Simulation summary

| crystal | space group | system | theory | remark | result |
|---|---|---|---|---|---|
| polar orthorhombic ZrO2 (space group 29) with cation-site Be at 3.12% and compensating O vacancies on 1.56% of the O sublattice | - | (001) film at +2% biaxial strain, one quasi-random Zr31BeO63 cell | GGA-PBEsol | not checked against measurements | mean static dielectric constant at fixed strain 29.8; out-of-plane static relative permittivity of the film, strain-clamped 32.1; one third of the trace of the optical dielectric tensor 5.40; static dielectric constant along the long a axis at fixed strain 24.0; ε_22(0), electronic plus ionic, at fixed strain 33.3; ε_33^S (static, polar axis c) 32.1 |
| ZnInGaO4 (IGZO) | R3m | Sb-on-Ga substitution (SbGa), ordered model, charge +2, no free-carrier scattering, 1e20 defects/cm³, 300 K, relaxation-time approximation | r²SCAN + T-matrix and Boltzmann transport | this method missed its lab check on dopants that give free carriers; the defect's scattering is probably a little low; the real, disordered material conducts heat much less well | frequency at which the cumulative κ_L reaches 50% of its total 1.6 THz; phonon mean free path at 50% cumulative thermal conductivity 230 nm |
| alpha-quartz silicon(IV) oxide | P3221 | Al-on-Si substitution next to a B-on-Si substitution (AlSi–BSi), charge -1, C1 symmetry, atom: the defect's B, with 4 O as neighbours | r²SCAN | - | largest principal self-force constant with all other atoms frozen 32.8 eV/Å²; on-site IFC (intermediate axis, other atoms fixed) 25.6 eV/Å²; smallest eigenvalue of the on-site force-constant matrix with all other atoms held fixed 17.6 eV/Å² |
| isolated Rh adatom at an Bi-alloyed A-type step edge on Rh(111) (Bi in alternate edge sites) | - | - | GGA-PBEsol | the adatom is metastable, as it's lower once it enters or rearranges the surface; the added element's arrangement is assumed | closest Rh contact distance at the base of the step 2.52 Å; q_B at the foot of the step -0.09 e; Hirshfeld spin moment, absolute value, at the step's foot 0.00 μ_B |
| Ca-substituted perovskite SrTiO3 (4 Ca on Sr sites per 8 formula units) | - | one quasi-random cell, (110) film at -2% biaxial strain, space group Pm, pseudocubic axes a ≤ b | r²SCAN+rVV10 | not checked against measurements; the perovskite cell's tilts and polarity may come from its cation order; for one orientation of the dopants; the cell is polar, so this may be a frozen ferroelectric's response; omits the quantum motion that keeps real SrTiO3 non-polar; includes local shifts around the defects | ionic polarisation using formal charges 23.7 μC cm⁻² |
| AlN(10-10), with one OH on each top Al and one H on each top N | - | reaction O-H* + HfCl4 → O-HfCl3* + HCl (first ligand exchange), 0.93 nm² cell | RPBE//r²SCAN+rVV10 | r2SCAN+rVV10 missed its lab check on barriers; a lower path may exist | surface reaction barrier from the adsorbed reactant, E_act 0.98 eV; E_TS relative to separated reactants 0.37 eV |
| hydrogenated amorphous silicon nitride (a-SiN:H, 20 at.% H, Si44N62H26 supercell) | - | reaction Si-H + HBr → Si-Br + H2 of one molecule with one Si-H bond, mean over 3 typical bonds | PBE0-D3(BJ) on r²SCAN+rVV10 geometries | barely checked against measurements; the glass is a bond-switching model; probably about 0.2 eV too low, to judge by coupled cluster on molecules; many such bonds gave no path | transition state energy E_TS (referenced to the free gas and pristine glass) 1.46 eV; activation barrier ΔE‡ referenced to the molecule's most stable precursor state at the bond 0.80 eV |
| step with initial state cyclo[CCCH(O)CHCH]* and final state CCHCHCH(C)O* on Ru (10-11) | - | - | optB88-vdW//rev-vdW-DF2 | the same calculation in rev-vdW-DF2 missed its lab check; the saddle has no imaginary mode on a rigid slab; DFT didn't follow the whole path | activation energy (E_a) relative to the adsorbed reactant state 0.35 eV |